Simulation summary

When trigonal O9Sr4Ta2 (P-3c1) (at T = 300 K) is calculated with r²SCAN, the phonon frequency at which cumulative κ_lat reaches 50% of the total is 46 cm-1 and the phonon frequency at which cumulative κ_lat reaches 90% of the total is 174 cm-1.